Simulation summary

SrSc<sub>2</sub>NbO<sub>6</sub> (space group R32) was studied in GGA-PBEsol, where its E<sub>f</sub> equals -2.98 eV/atom.
PbGeCO (space group P3m1) was studied in LAK (remark: doubtful: it includes the strain energy of another functional's geometry), where its E<sub>f</sub> equals -0.13 eV/atom.
Mn6AlGaC2 (space group Fm-3m) (spins ferromagnetic) was studied in optB88-vdW (remark: doubtful: it includes the strain energy of another functional's geometry), where its E<sub>f</sub> equals -0.18 eV/atom.
CrTiHfN<sub>3</sub> (space group P3m1) was studied in r²SCAN (remark: doubtful: it includes the strain energy of another functional's geometry), where its E<sub>f</sub> equals -1.56 eV/atom.
CrTi<sub>2</sub>VC<sub>4</sub> (space group C2/m) was studied in r²SCAN, where its E<sub>f</sub> equals -0.61 eV/atom.
Within r²SCAN, VScSe2Te2 (space group P-6m2) (remark: doubtful: it includes the strain energy of another functional's geometry) is found to have an E<sub>f</sub> of -0.82 eV/atom.
Ba2ZrSnO6 (space group P4/mmm) was studied in GGA-PBE (remark: doubtful: it includes the strain energy of another functional's geometry), where its E<sub>f</sub> equals -2.67 eV/atom.
Within r²SCAN, BaSb<sub>2</sub> (space group P6/mmm) is found to have an E<sub>f</sub> of -0.78 eV/atom.
Al<sub>2</sub>B<sub>2</sub>N<sub>3</sub>Sb (space group P3m1) was studied in PET-OMat-S (machine-learned potential), where its E<sub>f</sub> equals -0.39 eV/atom.
Ti<sub>2</sub>TaNbW<sub>4</sub> (space group P2/m) was studied in PET-OMat-S (machine-learned potential), where its E<sub>f</sub> equals -0.02 eV/atom.
W3Ta (space group P2/m) was studied in PET-MAD-S 1.6 (machine-learned potential), where its E<sub>f</sub> equals -0.06 eV/atom.
SnGe<sub>2</sub>Te<sub>3</sub> (space group Immm) was studied in GGA-PBE, where its E<sub>f</sub> equals -0.14 eV/atom.
Ni<sub>3</sub>Au<sub>3</sub>Sn<sub>2</sub> (space group Amm2) was studied in r²SCAN (remark: doubtful: it includes the strain energy of another functional's geometry), where its E<sub>f</sub> equals 0.07 eV/atom.
Within WC, ZrTi<sub>2</sub>TaSi<sub>8</sub> (space group C222) (remark: doubtful: it includes the strain energy of another functional's geometry) is found to have an E<sub>f</sub> of -0.60 eV/atom.
In4Al2N5Sb (space group Cm) was studied in PET-MAD-S 1.6 (machine-learned potential), where its E<sub>f</sub> equals -0.30 eV/atom.
Within BLYP, CoAg<sub>2</sub>Al<sub>3</sub> (space group P3m1) (in the ferromagnetic phase) (remark: doubtful: it includes the strain energy of another functional's geometry) is found to have an E<sub>f</sub> of 0.07 eV/atom.
GeSi<sub>5</sub>C<sub>5</sub>Sn (space group Cm) was studied in GGA-PBE (remark: doubtful: it includes the strain energy of another functional's geometry), where its E<sub>f</sub> equals 0.30 eV/atom.
Within PET-OMat-S (machine-learned potential), Mg<sub>4</sub>S<sub>2</sub>SeTe (space group Imma) (Imma-type order, 62% pairs of dissimilar atoms) is found to have an E<sub>f</sub> of -1.16 eV/atom.
Within GGA-PBE, YSc6GaN8 (space group Pmm2) is found to have an E<sub>f</sub> of -1.60 eV/atom.
Within GGA-PBE, ordered Ta<sub>0.25</sub>Nb<sub>0.75</sub>P (space group C2) (remark: doubtful: it includes the strain energy of another functional's geometry) is found to have an E<sub>f</sub> of -1.00 eV/atom.
GaBNAs (space group P3m1) was studied in LDA, where its E<sub>f</sub> equals -0.45 eV/atom.
TlGaS<sub>2</sub> (space group I4/mcm) was studied in r²SCAN, where its E<sub>f</sub> equals -0.74 eV/atom.
Within PET-OMat-S (machine-learned potential), Pb<sub>2</sub>HgSeTe<sub>2</sub> (space group I4mm) is found to have an E<sub>f</sub> of -0.29 eV/atom.
ErFe2RhGe2 (space group Cmmm) was studied in GGA-PBE, where its E<sub>f</sub> equals -0.47 eV/atom.
Within SevenNet-l3i5 (machine-learned potential), CdIn<sub>2</sub>GeO<sub>6</sub> (space group R3) is found to have an E<sub>f</sub> of -1.48 eV/atom.
Within optB88-vdW, TiReTe<sub>4</sub> (space group P-6m2) (remark: doubtful: it includes the strain energy of another functional's geometry) is found to have an E<sub>f</sub> of -0.14 eV/atom.
Zn<sub>2</sub>Ag<sub>2</sub>AlAs (space group P4mm) was studied in GGA-PBEsol, where its E<sub>f</sub> equals 0.08 eV/atom.
Within r2SCAN+D3(BJ), ZnGeN<sub>2</sub> (space group P-6m2) is found to have an E<sub>f</sub> of 0.65 eV/atom.
Within GGA-PBE, Ru<sub>2</sub>CoNiSi<sub>8</sub> (space group C2/m) is found to have an E<sub>f</sub> of -0.35 eV/atom.
CdHgZn<sub>3</sub>Te<sub>5</sub> (space group Cm) was studied in PBE+D4, where its E<sub>f</sub> equals -0.45 eV/atom.
Within SevenNet-l3i5 (machine-learned potential), ordered Hf<sub>0.25</sub>Zr<sub>0.75</sub>S<sub>2</sub> (space group I-42m) is found to have an E<sub>f</sub> of -1.33 eV/atom.
Within PBE+D3(BJ), In<sub>2</sub>CS (space group P3m1) is found to have an E<sub>f</sub> of 0.20 eV/atom.